Calculated properties

Calculations on HCOOH/(2×2)-O/Ir(111) with a quarter monolayer of fcc-site O (molecularly adsorbed at 0.98 per nm²) with vdW-DF2 yield a shortest adsorbate–surface O–Ir distance of 2.32 angstrom.